Calculated properties

formula & symmetry & method & lowest optical phonon frequency at Γ (imaginary shown as negative) [cm^-1] \\
\hline
tetragonal ordered W$_{1.5}$Mo$_{0.5}$Cr & #123 & GGA-PBEsol & 91.80 \\